Simulation summary

Compound  Space group  Method  Lowest optical phonon at the zone centre (negative if imaginary) [cm⁻¹]
Al1 B5 P6  Amm2, no. 38  PET-OMat-S+D3(BJ) (machine-learned potential)  -195.4